We ran optB88-vdW//r2SCAN+rVV10 on the reaction [C4H9S]* + SiH(NMe2)3 → NMe2* + [C4H9S]SiH(NMe2)2 (SiH(NMe2)3 = tris(dimethylamino)silane) at a full inhibitor layer of butanethiol (bound by BuSH → C4H9S* + ½ H2; 5.7 per nm²), less one molecule per cell, on bare Ru(0001) surface (1.57 nm² cell) (remark: not checked against measurements; from a constrained structure, not a true saddle) and found that its ETS − E(separated reactants) is 3.94 eV and its surface reaction barrier starting from the adsorbed state is 4.76 eV.
We ran r2SCAN+rVV10 on the reaction [C4H9S]* + Si(OH)(OtBu)3 → OH* + [C4H9S]Si(OtBu)3 (Si(OH)(OtBu)3 = tris(tert-butoxy)(hydroxy)silane) at a full inhibitor layer of butanethiol (bound by BuSH → C4H9S* + ½ H2; 6.1 per nm²) on bare W(110) surface (1.48 nm² cell) (remark: not checked against measurements; a surface atom is drawn up, over an unknown barrier; an inhibitor lifts off the surface, over an unknown barrier; from a constrained structure, not a true saddle) and found that its ETS − E(separated reactants) is 11.56 eV and its surface reaction barrier starting from the adsorbed state is 12.20 eV.
When the reaction [C6H6N]* + Hf(OiPr)4 → OiPr* + [C6H6N]Hf(OiPr)3 (Hf(OiPr)4 = tetraisopropoxohafnium) at a full inhibitor layer of aniline (bound by aniline + OH* → C6H6N* + H2O; 4.2 per nm²), less one molecule per cell, on amorphous HfO2 surface bearing 6.7 OH groups per nm² (1.19 nm² cell) is calculated with rev-vdW-DF2//r2SCAN+rVV10 (remark: not checked against measurements; from a constrained structure, not a true saddle; one patch of a glass that a learned potential made), the ETS − E(separated reactants) is -0.15 eV.
We ran optB88-vdW//r2SCAN+rVV10 on the reaction [C6H5O3P]H* + MoCl5 → [C6H5O3P]MoCl4* + HCl at a full inhibitor layer of phenylphosphonic acid (bound by PhPO3H2 → PC6H6O3* + ½ H2; 4.5 per nm²), less one molecule per cell, on TiN (100), bare (1.78 nm² cell) (remark: not checked against measurements; an unconfirmed saddle) and found that its ETS − E(separated reactants) is 0.23 eV.